DFT results

Compound; Symmetry; System; Functional; Remark; Result
Cd3Ni; Pm-3m; -; r²SCAN; -; "lattice constant a 4.131 Å; density 9.328 g/cm³; mean distance to the nearest neighbour 2.921 Å; shortest distance between two atoms 2.921 Å"
FeLa2LiO6; R-3; barium substitutional on lanthanum (BaLa), site fraction 1/8; r²SCAN; not the ground state; "lattice constant a 5.458 Å; lattice constant c 13.17 Å; mean distance from the doped site to its 9 nearest neighbours 2.749 Å; change in volume per atom 1.011 %"
Ge3N4O3Y2; -; (100)-oriented film, ≈8-Å-thick layer, indices in the ordered crystal's lattice basis; GGA-PBEsol; -; "lattice constant a 5.053 Å; lattice constant b 7.824 Å; mean distance to the nearest neighbour 1.833 Å; height between the outermost atoms 6.686 Å"
chalcopyrite CuInTe2; -; antimony substitutional on copper (SbCu), site fraction 1/8; r²SCAN; doubtful: the k-mesh, or the interpolation on it, may be too coarse; "lattice constant a 6.377 Å; lattice constant c 12.52 Å"
Co6GeNb4Si; P-6m2; -; r²SCAN; -; "lattice constant a 4.836 Å; lattice constant c 15.10 Å; density 8.972 g/cm³; mean distance to the nearest neighbour 2.471 Å; mean distance from Si to its 6 nearest neighbours 2.340 Å"
CoRu2Sc3; C2/m; molybdenum substitutional on ruthenium (MoRu), site fraction 1/8; r²SCAN; -; "lattice constant a 4.499 Å; lattice constant b 13.45 Å; lattice constant c 3.209 Å; mean distance from the doped site to its 8 nearest neighbours 2.803 Å; change in volume per atom 2.042 %"
As6GaIn6P; Imm2; magnesium substitutional on indium (MgIn) (site 4 of 6), site fraction 1/12; r²SCAN; -; "lattice constant a 4.231 Å; lattice constant b 4.225 Å; lattice constant c 42.45 Å; mean distance from the doped site to its 4 nearest neighbours 2.598 Å; change in volume per atom -0.512 %"
1T-PtTe2; -; lead substitutional on platinum (PbPt), site fraction 1/9; r²SCAN; -; "lattice constant a 4.068 Å; lattice constant c 5.716 Å; mean distance from the doped site to its 6 nearest neighbours 2.984 Å; change in volume per atom 4.427 %"
Al2RhRu3Ti2; Pmm2; iron substitutional on ruthenium (FeRu) (next to 2 Al, 2 Rh, 4 Ru and 6 Ti), site fraction 1/12; r²SCAN; -; "lattice constant a 3.034 Å; lattice constant b 4.258 Å; lattice constant c 8.518 Å; mean distance from the doped site to its 14 nearest neighbours 2.777 Å; change in volume per atom -0.704 %"
S3TeZn4; R3m; -; HSE; -; "lattice constant a 3.965 Å; lattice constant c 38.92 Å; density 4.563 g/cm³; mean distance to the nearest neighbour 2.378 Å; shortest distance between two atoms 2.328 Å"
Cd2HgS3; Cm; phosphorus substitutional on sulfur (PS) (site 2 of 6), site fraction 1/18; r²SCAN; -; "lattice constant a 15.42 Å; lattice constant b 4.160 Å; lattice constant c 9.929 Å; mean distance from the doped site to its 4 nearest neighbours 2.483 Å; change in volume per atom -0.055 %"
MnV15; Cmmm; tungsten substitutional on vanadium (W_V) (site 1 of 7), site fraction 1/30; r²SCAN; -; "lattice constant a 5.942 Å; lattice constant b 8.399 Å; lattice constant c 8.406 Å; mean distance from the doped site to its 8 nearest neighbours 2.615 Å; change in volume per atom 0.638 %"